Simulation summary

Q: What does r²SCAN give for hexagonal Hf3Si2Zr in P-62m?
A: The cell volume per atom is 19 Å3/atom.

Task: estimate the r²SCAN result for tetragonal Pb2Rh (110) in I4/mcm.
Answer: surface energy σ 0.5 J/m2

Q: What does PBEsol give for cubic Ca3OZn (110) in Pm-3m?
A: The surface energy σ is 0.7 J/m2.

Task: estimate the r2SCAN+rVV10 result for CsTaO3 in P4mm.
Answer: cell volume per atom 18 Å3/atom

Task: estimate the HSE06 result for tetragonal CSi in I4cm.
Answer: ΔEf -0.1 eV per atom
In the lab, CSi (phase not stated) shows a formation enthalpy of -65.3 kJ/mol (298 K).

Task: estimate the r2SCAN+rVV10 result for tetragonal Al9InMg5Te20 in I-4.
Answer: cell volume per atom 32 Å3/atom

Q: What does LDA give for Pd4Te in P-421c?
A: The mass density is 11.34 g/cm^3, the signed distance to the hull of all other phases (positive above) is 70 meV/atom and the density of states at the Fermi energy is 0.39 per eV per atom.
Experiment gives Pd4Te (primitive cubic) a density of 11.4 g/cm³ (pycnometry).

Q: What does r²SCAN give for a dilute O solute in hexagonal CMgSc2 in P6_3/mmc?
A: The solution energy of O on the C site is -6.35 eV, the enthalpy of solution of O substituting for C at the solubility limit is 0.47 eV and the ΔV per O-for-C substitution is -8.1 Å^3.

Task: estimate the PBEsol result for TaIr5Zn2 in I4/mmm.
Answer: cell volume per atom 14 Å3/atom

Q: What does r²SCAN give for monoclinic NbO7PTi in P2_1?
A: The self-trapping energy of the electron polaron is 0.17 eV and the depth of the electron polaron state below the conduction band minimum is 1.07 eV.

Task: estimate the HSE06 result for rhombohedral OSr in R-3m.
Answer: calculated energy gap 4.6 eV
As measured, OSr (Fm-3m) has a band gap of 5.8 eV.

Task: estimate the r²SCAN result for tetragonal HfPt5Si in P4/mmm.
Answer: ΔEf -1.0 eV per atom

Q: What does r²SCAN give for the (10-17) surface of Y4HfN5 in R-3m?
A: The surface energy σ is 1.5 J/m2.

Q: What does r²SCAN give for LiCuHgHfO4 in P2/c?
A: The K0 is 71 GPa.

Task: estimate the HSE06 result for NaTaTeO6 in P312.
Answer: cell volume per atom 14 Å3/atom

Task: estimate the r²SCAN result for tetragonal Bi2Fe4Ir3Ti9 in P4mm.
Answer: mass density 9.24 g/cm^3, crystal binding energy relative to isolated atoms 5.28 eV per atom and density of states at the Fermi energy 0.56 per eV per atom

Q: What does r²SCAN give for orthorhombic AlC3Y3 in Pnma?
A: The K0 is 117 GPa.

Q: What does HSE06 give for trigonal K6Mo2O9 in P-3m1?
A: The calculated energy gap is 2.8 eV.

Task: estimate the r²SCAN result for orthorhombic GeHf in Pnma.
Answer: K0 136 GPa

Task: estimate the r²SCAN result for Sc14Hf3Zn31 in P3m1 (remark: the magnetic order is undecided).
Answer: maximum on-site magnetic moment 0.13 Bohr magnetons, saturation magnetization 0.02 T and modulus of the electron spin polarization P(EF) 1 %

Q: What does r²SCAN give for orthorhombic LaPd2Sr in Pmmn?
A: The magnetization M is 0.0 μB per atom.

Q: What does r²SCAN give for Na9Ir8O24 in R-3?
A: The ΔEf is -1.2 eV per atom.

Task: estimate the r²SCAN result for cubic GeRh2 in Fm-3m.
Answer: ΔEf -0.4 eV per atom

Task: estimate the the study of doping limits (r2SCAN+rVV10, against HSE06's band edges) result for rhombohedral CdHgTe2 in R3m.
Answer: VBM-referenced Fermi energy at the hole-doping limit -0.24 eV and depth of the n-type pinning level below the bottom of the conduction band -0.44 eV